With DFT (r2SCAN), we obtain for the (22-1) surface of Ag8In7TcTe8Se8 (space group C2) a surface energy of 0.32 J m⁻².
Calculations on the (114) surface of MgPd2Ag (space group I4/mmm) with DFT (PBEsol) yield a surface energy of 1.35 J m⁻².
Calculations on the (0001) surface of Ir2Sn3 (space group P63/mmc) with DFT (PBEsol) yield a surface energy of 0.87 J m⁻².
Calculations on the (10-10) surface of 4H-Ag with DFT (r2SCAN) yield a surface energy of 0.96 J m⁻². Experimentally, Ag (Fm-3m) has a mean surface energy of 1.14 J/m².
With DFT (r2SCAN), we obtain for the (110) surface of BaSrHfZrO6 (space group F-43m) a surface energy of 1.35 J m⁻².
With r2SCAN+rVV10, we obtain for the (310) surface of Ba3Nb4O12 (space group Im-3m) a surface energy of 1.40 J m⁻².
With DFT (r2SCAN), we obtain for the (100) surface of Sc3SnB (space group Pm-3m) a surface energy of 1.42 J m⁻².
Calculations on the (210) surface of Ti2AgBe2 (space group P4/mbm) with DFT (r2SCAN) yield a surface energy of 2.38 J m⁻².
With DFT (r2SCAN), we obtain for the (411) surface of UPt8 (space group I4/mmm) a surface energy of 1.71 J m⁻².
With DFT (r2SCAN), we obtain for the (111) surface of VCr (space group Pm-3m) a surface energy of 2.87 J m⁻².
With DFT (r2SCAN), we obtain for the (11-20) surface of Ca3MoO6 (space group R-3) a surface energy of 0.95 J m⁻².
Calculations on the (10-14) surface of CaTiO3 (space group R-3) with r2SCAN+rVV10 yield a surface energy of 1.17 J m⁻².
With r2SCAN+rVV10, we obtain for the (10-11) surface of TaSe7F48 (space group R-3) a surface energy of 0.06 J m⁻².
Calculations on the (010) surface of Ca7Ga3N2 (space group Cmmm) with DFT (r2SCAN) yield a surface energy of 0.74 J m⁻².
With DFT (r2SCAN), we obtain for the (201) surface of V6FeNi (space group Pm-3) a surface energy of 2.97 J m⁻².
Calculations on the (100) surface of Tb2Ni2Sn (space group P4/mbm) (no spin) with DFT (r2SCAN) yield a surface energy of 1.39 J m⁻².
With r2SCAN+rVV10, we obtain for the (110) surface of Zr8C3N2 (space group C2/m) a surface energy of 2.39 J m⁻².
With DFT (r2SCAN), we obtain for the (112) surface of Al2SeS2 (space group I4_1md) a surface energy of 0.66 J m⁻².
Calculations on the (10-10) surface of HfRhGe (space group P-62m) with DFT (r2SCAN) yield a surface energy of 2.02 J m⁻².
With DFT (PBEsol), we obtain for the (110) surface of In2SbSe (space group P4/mmm) a surface energy of 0.29 J m⁻².
Calculations on the (213) surface of BeP2 (space group I41/amd) with DFT (r2SCAN) yield a surface energy of 1.13 J m⁻².
With DFT (r2SCAN), we obtain for the (001) surface of Sm2PbO (space group P4/nmm) a surface energy of 0.54 J m⁻².
Calculations on the (131) surface of Hf4GaN2 (space group Cmcm) with DFT (PBEsol) yield a surface energy of 2.09 J m⁻².
Calculations on the (101) surface of Cu8Mg4Ge4AsTe15 (space group Cm) with DFT (r2SCAN) yield a surface energy of 0.40 J m⁻².
With DFT (r2SCAN), we obtain for the (010) surface of Zr3Mn2Ga6 (space group Pmmn) a surface energy of 1.60 J m⁻².
With DFT (r2SCAN), we obtain for the (21-30) surface of CaPd2Au3 (space group P6/mmm) a surface energy of 1.08 J m⁻².
With DFT (r2SCAN), we obtain for the (110) surface of Rh2WO6 (space group P4_2/mnm) a surface energy of 1.32 J m⁻².
With DFT (r2SCAN), we obtain for the (112) surface of SrAuSn3 (space group I4mm) a surface energy of 0.42 J m⁻².
With r2SCAN+rVV10, we obtain for the (110) surface of Tl9SbTe6 (space group I4) a surface energy of 0.31 J m⁻².
Calculations on the (121) surface of Ag16InGa15Se24S8 (space group P1) with DFT (r2SCAN) (remark: perhaps lowered by a distortion) yield a surface energy of 0.50 J m⁻².
With DFT (r2SCAN), we obtain for the (20-21) surface of HoPtIn (space group P-62m) a surface energy of 1.25 J m⁻².
Calculations on the (111) surface of TaRu2Pt (space group P4/mmm) with DFT (r2SCAN) yield a surface energy of 2.61 J m⁻².